Calculated properties

## monoclinic HfO$_2$ in P2$_1$/c, vacancy-hydrogen pair (V$_\text{Hf}$–H$_\text{i}$), charge -1, at a 3-fold site of O, C1 symmetry, local vibrational mode: the 2nd highest of 3, shared by the defect's O and H
DFT (r2SCAN) results
remark: the structure may be metastable in r2SCAN; the structure changed as it relaxed
mode kinetic energy fraction on the defect O: 0.34
mode kinetic energy fraction on the defect H: 0.32
squared amplitude of the normalized mass-weighted eigenvector on one O atom at a distance of 1.47 Å from the defect O: 0.26
modal KE fraction (O neighbour, 0.97 Å from defect H): 0.06

## α-cristobalite SiO$_2$(101) with a single-silanol density of 4.9 nm⁻², reaction O-H* + SiH2(NEt2)2 → O-SiH(NEt2)2* + H2 (first ligand exchange), 1.63 nm² surface cell
r²SCAN+rVV10 results
highest occupied orbital energy E$_{HOMO}$ of the reacted slab (vacuum level at zero, any gaseous product desorbed): -5.16 eV
E$_{LUMO}$ − E$_{vac}$ of the slab after reaction, with any gaseous byproduct removed: -1.00 eV
difference in surface-normal dipole per cell, reacted surface without any gaseous product minus the step's starting surface (positive towards the vacuum): 0.55 e Å

## gaseous SnCl2(AsH3), name: (arsine)dichlorotin
r²SCAN-D4//ωB97X-D3(BJ) results
remark: not checked against measurements
vertical IE: 8.99 eV
adiabatic IE: 8.62 eV
EA_vert: 0.53 eV
EA (adiabatic, anion made up of loosely associated fragments): 1.48 eV
vertical detachment energy of the anion (weakly bound fragments): 1.90 eV

## amorphous-phase InGaZnO$_4$, O atom (bonded to 1 In, 1 Ga and 2 Zn; 3.04 Å from the defect) at interstitial H (charge -1; as a hydroxyl; nearest metals Ga at 2.3 Å, Ga at 2.5 Å, Zn at 2.8 Å, In at 2.9 Å and In at 3.0 Å)
DFT (r2SCAN) results
remark: such values missed their lab check; a learned potential made the glass; it may ionize in a larger cell; metals trap two of the electrons, and in HSE06 such forms are almost never as stable as charge +1; includes a lasting rearrangement of the glass
nuclear quadrupole coupling constant C_Q of ¹⁷O: 3.98 MHz
quadrupole asymmetry parameter η: 0.18